Calculated properties

Experimentally, bulk SiO2 (quartz, P3121) has a band gap of 9.0 eV (approximate).
Q: What does HSE06@PBE give for the (110) surface of orthorhombic tridymite (SiO2) (C222_1) (8.7 Å thin film)?
A: The computed band gap is 7.04 eV.

Experimentally, bulk TlInTe2 (I4/mcm) has a band gap of 0.86 eV (indirect).
Task: estimate the DFT-r2SCAN result for a (100)-oriented TlSe-type TlInTe2 surface (12.6 Å thin film).
Answer: computed band gap 1.21 eV

Q: What does DFT-PBE give for a (110)-oriented Zn3SO2 surface (Cmc2_1) (5.2 Å thin film)?
A: The computed band gap is 1.99 eV.

In experiments on TlI (Cmcm), the band gap is 2.79 eV.
Q: What does DFT (LDA) give for orthorhombic TlI?
A: The computed band gap is 1.83 eV.

Q: What does optB88-vdW give for Sn3S2Se3Te (Cm)?
A: The computed band gap is 0.00 eV.

Task: estimate the DFT-HSE06 result for CdHgSSe (R3m).
Answer: computed band gap 0.84 eV

In the lab, bulk SnS2 (hexagonal, P-3m1) shows a band gap of 2.3 eV.
Q: What does HSE06@PBE give for the (001) surface of SnS2 (tin sulfide) (Fd-3m) (7.8 Å thin film)?
A: The computed band gap is 1.95 eV.

Q: What does revPBE give for Hf2ZrTi3H6 (Pm)?
A: The computed band gap is 0.00 eV.

In experiments on bulk AlN (zinc blende, F-43m), the band gap is 5.34 eV (indirect).
Q: What does HSE06@PBE give for the (110) surface of AlN (F-43m) (9.3 Å film)?
A: The computed band gap is 3.93 eV.

Task: estimate the DFT-PBEsol result for a (010) film of KO3Cl (about 8 Å thick).
Answer: computed band gap 5.04 eV

Q: What does DFT-PBE give for a (001)-oriented intermetallic Ni3In2Bi2 surface (C2/m) (10.2 Å thin film)?
A: The computed band gap is 0.00 eV.

Experimentally, CuInS2 (I-42d) has a band gap of 1.53 eV (chalcopyrite).
Task: estimate the DFT-PBE result for chalcopyrite CuInS2 (remark: doubtful: the gap is so narrow that the bands may be crossed or inverted).
Answer: computed band gap 0.06 eV